Calculated properties

r2SCAN+rVV10 gives F-substituted monolayer MoS₂ with 8.6 S atoms per nm² replaced (A = 1.40 nm² per surface cell) (remark: a rebuilt layer, which a real surface needn't reach) a highest occupied level of the slab (relative to vacuum) of -5.61 eV and a lowest unoccupied level of the slab (relative to vacuum) of -5.04 eV.

HSE06+D3(BJ)//r2SCAN+rVV10 gives a cluster of 6 Cu atoms on a 4H-SiC(0001) surface whose top-layer Si atoms are each terminated by a single H (lowest-lying isomer found, unreacted with the support) (remark: the same calculation in r2SCAN+rVV10 missed its lab check; rests on an intact structure that is metastable against reacting with the surface) a binding energy per atom against isolated adatoms (positive if bound) of 1.50 eV, a binding energy per atom against free atoms (positive if bound) of 1.96 eV and an energy to split into adsorbed clusters of 4 and 2 atoms of 2.20 eV.